* Sn2GeSi2 (Imm2): PBEsol enthalpy of formation 0.12 eV/atom
* ordered PtSSe0.5Te0.5 (Cm): PET-OMat-S (machine-learned potential) (remark: doubtful: it relaxed to a cell whose proportions differ from the given one's by over 8%) V/N 22.0 Å3/atom
* wurtzite ZnO (P63mc): PBE calculated VBM–CBM gap 0.87 eV [experimental value: band gap 3.37 eV (wurtzite)]
* NiCo5Pd2 (P3m1), -1.5% biaxial strain in the (0001) plane: LDA total magnetic moment per atom 1.10 μ_B/atom
* Pb3W2O9 (R-3c): SCAN calculated VBM–CBM gap 3.09 eV
* Mn6AuGaC2 (P4/mmm), +0.5% biaxial strain in the (100) plane: r2SCAN total magnetic moment per atom 1.86 μ_B/atom
* CdZn2O3 (P63mc), +0.8% uniaxial strain along [0001]: PET-OMAD-S (machine-learned potential) energy difference ΔE with respect to the unstrained lattice 0.336 meV atom⁻¹, uniaxial stress σ (positive in tension) 1.068 GPa
* SnP3 (R-3m): PBEsol N(E) within ~0.2 eV of EF 0.233 states/eV per atom